Q: What does r2SCAN give for the Σ5 (210)[001] symmetric tilt coincidence-site-lattice boundary in CsCl-type NiAl with P occupying the Al site (preferred segregation site, areal solute density 1/0.73 nm⁻²)?
A: The minimum P-Ni distance from the solute is 2.25 Å, the minimum P-Al distance from the solute is 2.78 Å, the Bader charge on the P solute atom is -0.60 e and the Voronoi polyhedral volume of the P solute atom is 12.4 Å³.